First-principles data

Ga2Pt4Na (#136), neutral gallium-site vacancy
functional: DFT-r2SCAN
change in net magnetic moment per vacancy: 0.00 μ_B

L12 InAg3, neutral indium-site vacancy
functional: DFT-r2SCAN
change in net magnetic moment per vacancy: 0.00 μ_B